DFT results

r2SCAN run on CaNiIr2Al4 (R-3m) finished: spectral position of the reflectivity minimum = 400 nm, reflectance R(λ_dip) = 35 %
r2SCAN run on C1 Rh1 Ti3 (Imma) finished: spectral position of the reflectivity minimum = 510 nm, reflectance R(λ_dip) = 44 %
r2SCAN run on Zr2Pd2Al (C2/c) finished: spectral position of the reflectivity minimum = 440 nm, reflectance R(λ_dip) = 42 %
r2SCAN run on Al4 C6 Zr3 (R-3m) finished: spectral position of the reflectivity minimum = 560 nm, reflectance R(λ_dip) = 26 %
r2SCAN run on Al5 Cu4 Ni1 (C2/m) finished: spectral position of the reflectivity minimum = 600 nm, reflectance R(λ_dip) = 46 %
r2SCAN run on NbZn (P4/mmm) finished: spectral position of the reflectivity minimum = 610 nm, reflectance R(λ_dip) = 48 %
r2SCAN run on TaPd4In (C2/m) finished: spectral position of the reflectivity minimum = 460 nm, reflectance R(λ_dip) = 50 %
r2SCAN run on YAuAl (P-6m2) finished: spectral position of the reflectivity minimum = 420 nm, reflectance R(λ_dip) = 30 %